{"formula": "Pt5PdCu4", "sg": "P4/mmm", "case": "(110) facet, 7.7 Å thick layer", "xc": "PBEsol", "calculated band gap [eV]": 0.0}
{"formula": "Y3Zn2Ga", "sg": "P4/mmm", "case": "(110) facet, 5.0 Å thick layer", "xc": "HSE06", "work function [eV]": 3.4}
{"formula": "Bi2O2BrI", "sg": "P4mm", "xc": "HSEsol", "calculated smallest direct gap [eV]": 2.715, "hole mass (harmonic mean over directions) [m_e]": 0.630}
{"formula": "Li2SnS2O", "sg": "P1", "xc": "PBEsol", "density [g/cm³]": 3.289, "mean distance to the nearest neighbour [Å]": 2.109, "lattice constant a [Å]": 5.852, "lattice constant b [Å]": 6.436, "lattice constant c [Å]": 6.451, "mean distance from O to its 4 nearest neighbours [Å]": 2.006}
{"formula": "HfSn2S3Se3", "sg": "P3m1", "case": "Sb substituting for S (site 2 of 3), 1 in 12", "xc": "r2SCAN+D3(BJ)", "lattice constant a [Å]": 3.730, "lattice constant c [Å]": 18.55, "mean distance from the doped site to its 3 nearest neighbours [Å]": 2.889, "change in volume per atom [%]": 2.108}
{"formula": "Rb2PdO2", "sg": "Immm", "xc": "HSE06", "calculated smallest direct gap [eV]": 3.290}
{"formula": "ZrTiTe4", "sg": "P2/m", "case": "Bi substituting for Te (next to 1 Ti and 2 Zr), 1 in 16", "xc": "HSE06+D3(BJ)", "remark": "doubtful: it includes the strain energy of another functional's geometry", "substitution energy [eV]": 1.5}
{"formula": "BiSbSTe2", "sg": "Cm", "xc": "rSCAN", "remark": "doubtful: it includes the strain energy of another functional's geometry", "formation energy [eV per atom]": -0.2}
{"formula": "Zr3Pt3ZnAl2", "sg": "Amm2", "xc": "PET-OMat-S (machine-learned potential)", "remark": "without LO-TO splitting", "highest zone-center phonon [cm⁻¹]": 312}
{"formula": "BaIr2BAs", "sg": "I4mm", "case": "(100) facet, 6.0 Å thick layer", "xc": "r2SCAN", "mean distance to the nearest neighbour [Å]": 2.362, "distance between the film's outermost nuclei [Å]": 4.973, "shortest distance between two atoms [Å]": 1.983}
{"formula": "Zr4S3OH4Br4", "sg": "R3m", "xc": "revTPSS", "remark": "doubtful: it includes the strain energy of another functional's geometry", "formation energy [eV per atom]": -1.4}
{"formula": "NbVC", "sg": "P3m1", "case": "neutral Nb-on-V antisite (site 2 of 3), 36-atom cell", "xc": "r2SCAN", "mean outward shift of the defect site's first shell of neighbours [Å]": 0.053, "largest shift of a host atom [Å]": 0.057}
{"formula": "KMnCl3", "sg": "P-1", "case": "V_{Mn}^0 defect, simulation box of 30 atoms", "xc": "r2SCAN+rVV10", "net spin moment of the cell [μB]": 3, "largest spin moment on one atom [μB]": 4.404}
{"formula": "Cu7Zn2", "sg": "P-62m", "xc": "optPBE-vdW", "density of states within about 0.4 eV of the Fermi level [states/eV per atom]": 0.281}
{"formula": "La2AgCu", "sg": "Pmn21", "case": "(010) facet, 15.0 Å thick layer", "xc": "r2SCAN", "work function [eV]": 2.4}
{"formula": "HgGeS", "sg": "P3m1", "case": "(11-20) facet, 10.7 Å thick layer", "xc": "PBEsol", "ionization energy [eV]": 5.3}